First-principles data

| Compound | Space group | Case | Functional | Remark | Result |
|---|---|---|---|---|---|
| Nb10C7 | C2/m | - | PBEsol | - | density of electronic states g(E) within roughly 0.4 eV on either side of the Fermi level 0.441 states/eV per atom |
| La$_{5}$Pt$_{2}$Sn | Fmmm | neutral lanthanum vacancy defect (Vac$_{\mathrm{La}}$) (site 1 of 3), supercell of 32 atoms | r2SCAN+SOC | - | density of electronic states g(E) within roughly 0.4 eV on either side of the Fermi level 0.933 states/eV per atom |
| TaMo$_{3}$S$_{6}$Se$_{2}$ | P$\bar{6}$m2 | - | HSE06+D3(BJ) | - | density of electronic states g(E) within roughly 0.4 eV on either side of the Fermi level 0.147 states/eV per atom |
| SrAu$_{2}$P | I$\bar{4}$m2 | - | r2SCAN+D3(BJ) | - | density of electronic states g(E) within roughly 0.4 eV on either side of the Fermi level 0.393 states/eV per atom |
| Y2CSe | P63/mmc | Si substituting for C, 1 in 8 | PBEsol | - | density of electronic states g(E) within roughly 0.4 eV on either side of the Fermi level 0.177 states/eV per atom |
| Hf$_{2}$TiTaN | P4/mmm | neutral titanium-on-tantalum antisite (Ti$_{\mathrm{Ta}}$), supercell of 30 atoms | r2SCAN+SOC | - | density of electronic states g(E) within roughly 0.4 eV on either side of the Fermi level 0.701 states/eV per atom |
| GeSi12C3 | Cm | Al substituting for C (site 1 of 3), 1 in 6 | HSE06 | - | density of electronic states g(E) within roughly 0.4 eV on either side of the Fermi level 0.089 states/eV per atom |
| TaSn$_{3}$S$_{2}$Se$_{6}$ | P3m1 | neutral selenium-on-tin antisite (Se$_{\mathrm{Sn}}$) (site 3 of 3), supercell of 48 atoms | LDA | - | density of electronic states g(E) within roughly 0.4 eV on either side of the Fermi level 0.224 states/eV per atom |
| La$_{2}$AuIn$_{8}$ | P4/mmm | platinum on the gold site (Pt$_{\mathrm{Au}}$), 1 in every 4 substituted | r2SCAN+SOC | - | density of electronic states g(E) within roughly 0.4 eV on either side of the Fermi level 0.418 states/eV per atom |
| Ca5In2 | C2/c | neutral Ca vacancy (13-fold site), 28-atom cell | HISS | - | density of electronic states g(E) within roughly 0.4 eV on either side of the Fermi level 0.572 states/eV per atom |
| Nb$_{14}$VSn | P4/mmm | - | optB86b-vdW | - | density of electronic states g(E) within roughly 0.4 eV on either side of the Fermi level 1.182 states/eV per atom |
| TiVO$_{3}$ | P1 | zirconium on the titanium site (Zr$_{\mathrm{Ti}}$) (site 3 of 4), 1 in every 8 substituted | r2SCAN | not the ground state | density of electronic states g(E) within roughly 0.4 eV on either side of the Fermi level 0.339 states/eV per atom; spin polarisation of the electronic states near the Fermi level -1.33 %; net spin magnetization integrated over the cell 16.22 Bohr magnetons; highest spin moment of any atom 1.918 Bohr magnetons |
| Zr$_{6}$GaAl | P$\bar{6}$m2 | neutral aluminum-on-gallium antisite (Al$_{\mathrm{Ga}}$), supercell of 48 atoms | r2SCAN+SOC | - | density of electronic states g(E) within roughly 0.4 eV on either side of the Fermi level 0.835 states/eV per atom |
| Sc$_{4}$Sn$_{3}$ | I$\bar{4}$3d | neutral scandium vacancy defect (Vac$_{\mathrm{Sc}}$), supercell of 28 atoms | PBEsol | doubtful: the average over energy may be far from the value at the Fermi level itself, and can even change the other way | density of electronic states g(E) within roughly 0.4 eV on either side of the Fermi level 0.664 states/eV per atom |
| CrPd$_{14}$Te | P4/mmm | neutral palladium vacancy defect (Vac$_{\mathrm{Pd}}$) (site 1 of 5), supercell of 32 atoms | PBEsol | - | density of electronic states g(E) within roughly 0.4 eV on either side of the Fermi level 1.230 states/eV per atom; spin polarisation of the electronic states near the Fermi level 17.24 %; highest spin moment of any atom 2.951 Bohr magnetons |
| NbTe$_{5}$ | Cmcm | neutral tellurium vacancy defect (Vac$_{\mathrm{Te}}$) (6-fold site), supercell of 36 atoms | r2SCAN+D3(BJ) | - | density of electronic states g(E) within roughly 0.4 eV on either side of the Fermi level 0.374 states/eV per atom |